Simulation summary

When the reaction Ru(Me-amd)2(CO)2* → Ru(CH3NC(CH3)NCH2)(Me-amd)(CO)2* + H* on Ru(0001) precovered with 4.4 C2H5 per nm² (1.59 nm² cell, Me-amd: N,N'-dimethylacetamidinate) is calculated with harmonic transition-state theory on RPBE//rev-vdW-DF2 (remark: the layer rearranges into a higher form than its reference, and a lower one may exist; the search may have missed a lower arrangement of the layer; may be too fast, as any rise to the separated fragments isn't counted), the base-10 logarithm of the reaction probability per incident gas molecule at 300 °C, if not blocked by the layer is -38.6.
We ran harmonic transition-state theory on RPBE//rev-vdW-DF2 on the bond-breaking step HCHO* → HCO* + hydrogen adatom on molybdenum (110) with a preadsorbed N(CH3)2 density of 4.5 nm⁻² (1.12 nm² cell) (remark: the layer rearranges into a higher form than its reference, and a lower one may exist; any barrier to entering the layer is left out) and found that its base-10 logarithm of the reaction probability per incident gas molecule at 300 °C, if not blocked by the layer is -2.2.
When the decomposition of HCHO* to HCO* + H* over Rh(111) in the presence of coadsorbed cyclopentadienyl (Cp) at 1.9 nm⁻² (1.57 nm² cell) is calculated with harmonic transition-state theory on optB88-vdW//rev-vdW-DF2 (remark: the same calculation in rev-vdW-DF2 missed its lab check on clean surfaces' barriers; any barrier to entering the layer is left out), the base-10 logarithm of the reaction probability per incident gas molecule at 300 °C, if not blocked by the layer is 0.0.